Simulation summary

Calculations on the (110) surface of ScZrMoO6 [P42nm] (ending in O over 2 O, from the bulk band edges) with DFT-HSE06 yield a VBM depth below vacuum of 6.5 eV.

With DFT-HSE06, we obtain for the (101) facet of tetragonal CsPb<sub>2</sub>Cl<sub>5</sub> (outermost layer half a layer of Cl, subsurface Cl and Pb, from the bulk band edges) a VBM depth below vacuum of 7.4 eV.

Calculations on the (10-10) facet of Na<sub>14</sub>Mn<sub>2</sub>O<sub>9</sub> (sodium manganese oxide) [P-3, trigonal] (outermost layer Na<sub>2</sub>O, subsurface Na<sub>2</sub>O and Na<sub>2</sub>O, from the bulk band edges) with DFT-HSE06 yield a VBM depth below vacuum of 2.9 eV.

Calculations on the (110) facet of Sr<sub>3</sub>In<sub>2</sub>P<sub>4</sub> (strontium indium phosphide) [Pnnm, orthorhombic] (outermost layer P, subsurface In, Sr and P, from the bulk band edges) with r²SCAN+rVV10 yield a VBM depth below vacuum of 4.4 eV.